clean (110) surface of molybdenum, MoO2Cl2 adsorbed on a full inhibitor layer of diethyl sulfide (bound by Et2S → C2H5S* + C2H5*; 2.6 per nm²), 1.54 nm² surface unit cell; transition-state theory on rev-vdW-DF2//r2SCAN+rVV10 (remark: not checked against measurements; the inhibitors move aside, over an unknown barrier; with estimated vibrations); Arrhenius activation energy of molecular desorption (400 °C) 3.36 eV; log10 of the rate constant of molecular desorption in s⁻¹ (250 °C) -14.2; log10 of the rate constant of molecular desorption in s⁻¹ (400 °C) -7.0; log10 of the rate constant of molecular desorption in s⁻¹ (550 °C) -2.4
Cu2O(100) with 5.6 bridging OH per nm² (a model of copper's native oxide), bis(ethylcyclopentadienyl)ruthenium adsorbed on a full inhibitor layer of ethanol (bound by EtOH + OH* → C2H5O* + H2O; 5.6 per nm²), less one molecule per cell,, 1.43 nm² cell; transition-state theory on r2SCAN+rVV10 (remark: not checked against measurements; with estimated vibrations); Arrhenius activation energy of molecular desorption (250 °C) 0.65 eV; log10 of the prefactor of molecular desorption in s⁻¹ (250 °C) 18.2; log10 of the rate constant of molecular desorption in s⁻¹ (150 °C) 10.5; log10 of the rate constant of molecular desorption in s⁻¹ (250 °C) 12.0; log10 of the rate constant of molecular desorption in s⁻¹ (350 °C) 13.0